When a free-standing (101) film of 8 cation layers cut from polar orthorhombic (Pca21) HfO2 (polar axis c, at -1.5% biaxial strain, bare) is calculated with r2SCAN+rVV10 (remark: not checked against measurements; includes the effect of the field from its faces' net charge; it may have no barrier to the lower form; only metastable), the surface excess stress per side of the slab, parallel to the 4.94 Å cell axis (negative if compressive) is -1.46 N/m, the surface excess stress per side of the slab, at right angles to the 4.94 Å cell axis (negative if compressive) is 5.25 N/m and the magnitude of the excess shear force per unit length per face along the 4.94 Å cell edge is 0.09 N/m.